DFT results

Q: What does LDA give for Zr<sub>6</sub>RuInSi [P-6]?
A: The E<sub>form</sub> is -0.49 eV per atom.

Q: What does HISS give for a sheet of ZrSn2S4Se2 [C2/m] (1 layer)?
A: The effective mass of electrons is 0.63 m₀.

Task: estimate the r2SCAN-L result for Ge substituting for C in Hf6C [P-31m] (1 in 4).
Answer: DOS near E<sub>F</sub> (about ±0.4 eV) 0.804 states/eV per atom

Task: estimate the MACE-MPA-0 (machine-learned potential) result for V<sub>Se</sub>[0] (site 4 of 8) in HfTaTi<sub>2</sub>Se<sub>8</sub> [Cm] (36-atom cell, from the pure elements) (remark: doubtful: it includes the strain energy of another functional's geometry).
Answer: formation enthalpy 1.93 eV